Simulation summary

| crystal | symmetry | case | method | remark | ΔEf [eV/atom] | observed |
|---|---|---|---|---|---|---|
| dolomite-type BaB2TiO6 | R-3, No. 148 | - | r2SCAN meta-GGA | doubtful: it includes the strain energy of another functional's geometry | -3.07 | - |
| Li2CO3 | C2/m, No. 12 | - | r²SCAN+D3(BJ) | doubtful: it includes the strain energy of another functional's geometry | -1.95 | Li2CO3 (C2/c): formation enthalpy = -1215.9 kJ/mol, or -2.1003 eV/atom (298 K) |
| HfZrGe2O8 | Pm, No. 6 | - | DFT (PBEsol) | - | -2.52 | - |
| SiO2 | Pna21 | - | DFT (PBEsol) | doubtful: it includes the strain energy of another functional's geometry | -2.88 | SiO2 (alpha quartz, P3121): formation enthalpy = -910.7 kJ/mol (single crystal, 298.15 K) |
| In2Sc4AlN7 | Imm2 | - | SCAN | doubtful: it includes the strain energy of another functional's geometry | -1.37 | - |
| CsKBi2O6 | Fm-3m, No. 225 | - | DFT (PBEsol) | - | -1.12 | - |
| NiSb2O4 | P42/mbc, No. 135 | - | DFT (PBEsol) | not the ground state | -1.19 | - |
| Al2PO5 | P-1, No. 2 | - | SevenNet-l3i5+D3(BJ) (machine-learned potential) | - | -2.53 | - |
| PbZrSeS2 | Pm, No. 6 | - | SevenNet-l3i5 (machine-learned potential) | doubtful: it includes the strain energy of another functional's geometry | -0.98 | - |
| AlIn3As4 | P-43m | - | MACE-MPA-0 (machine-learned potential) | - | -0.29 | - |
| ZnSb2O4 | P42/mbc | - | r2SCAN meta-GGA | - | -1.48 | - |
| matlockite-type BaFI | P4/nmm | - | DFT (PBEsol) | - | -3.02 | - |
| CuRh3 | Pm-3m, No. 221 | - | PET-MAD-S 1.6 (machine-learned potential) | - | 0.08 | - |
| Co2Ni2GeSi3 | Pm, No. 6 | - | PET-OMat-S (machine-learned potential) | - | -0.43 | - |
| Sn2Si2Ge3C | R3m | - | r2SCAN meta-GGA | doubtful: it includes the strain energy of another functional's geometry | 0.28 | - |
| BiSbTe3 | R3m, No. 160 | sheet, 1 layer | PET-MAD-S 1.6 (machine-learned potential) | doubtful: it includes the strain energy of another functional's geometry | -0.19 | - |
| Pd4AsP3Br4 | P1 | - | DFT (PBEsol) | doubtful: it includes the strain energy of another functional's geometry | -0.24 | - |
| In3GaSe4 | P21/m | - | PBE+D3(BJ) | - | -0.48 | - |
| Nb2AsP | Imm2, No. 44 | - | SCAN | doubtful: it includes the strain energy of another functional's geometry | -0.92 | - |
| Y2HfO5 | Cmcm, No. 63 | - | DFT (PBEsol) | doubtful: it includes the strain energy of another functional's geometry | -3.72 | - |
| In4GaSb5 | R3m | - | DFT (PBE) | - | -0.12 | - |
| Ba2ZrTiO6 | Fm-3m | - | DFT-LDA | - | -3.59 | - |
| Hf3SeS5 | P31m, No. 157 | - | PBE+D3(BJ) | - | -1.63 | - |
| MoVS4 | Pmmn | - | PET-MAD-S 1.6 (machine-learned potential) | doubtful: it includes the strain energy of another functional's geometry | -1.01 | - |